Simulation summary

- Ti₃Hf₄ (space group P6₃/m, hexagonal): DFT (r2SCAN) ω_p 2.69 eV, root mean square (RMS) electron velocity on the Fermi surface 2.64 ×10⁵ m/s, figure of merit ρ_0λ 19.5 ×10⁻¹⁶ Ω m², plasma frequency along the direction where it is lowest 2.44 eV, largest intraband plasma frequency 3.13 eV, figure of merit ρλ along the optimal transport axis 14.5 ×10⁻¹⁶ Ω m²
- CrPd4Cu (space group P4/mmm): DFT (r2SCAN) atomic volume 14.2 Å³/atom
- Mo₂NbFeSe₈ (space group Pmm2, orthorhombic): r2SCAN+rVV10 ω_p 0.93 eV, root mean square (RMS) electron velocity on the Fermi surface 2.25 ×10⁵ m/s, figure of merit ρ_0λ 137 ×10⁻¹⁶ Ω m², plasma frequency along the direction where it is lowest 0.57 eV, largest intraband plasma frequency 1.21 eV, figure of merit ρλ along the optimal transport axis 97.1 ×10⁻¹⁶ Ω m²
- SnZnMg₁₄ (space group P6̄m2, hexagonal): DFT (r2SCAN) electric field gradient V_zz at Zn -0.32 ×10²¹ V/m², EFG asymmetry (Zn) 0.00, modulus of the zinc nuclear quadrupole coupling e²Qq/h 0.952 MHz, highest ν_NQR(Zn) 0.286 MHz, electric field gradient V_zz at Sn 3.89 ×10²¹ V/m², EFG asymmetry (Sn) 0.00
- Zr3Te4S2 (space group P3m1): r2SCAN+rVV10 imaginary part of the interband dielectric function at 3 eV 5.1, imaginary part of the interband dielectric function at 5 eV 10
- V3Al (space group Fm-3m): DFT (r2SCAN) convex hull distance ΔE_hull 0.0 meV per atom, atomization energy per atom 4.68 eV per atom, mass density 5.25 g/cm³
- ThAlCsS₄ (space group P2₁/m, monoclinic): r2SCAN + spin-orbit coupling VB spin splitting 0.00 meV, valence-band spin-splitting constant 0.00 eV Å, spin splitting Δ_CB 0.00 meV, conduction-band spin-splitting coefficient α 0.00 eV Å
- MoAgAsO₆ (space group P3̄1c, trigonal): DFT (r2SCAN) average QTAIM charge of Ag 0.86 e, average QTAIM charge of Mo 2.82 e, average QTAIM charge of As 2.86 e, average QTAIM charge of O -1.09 e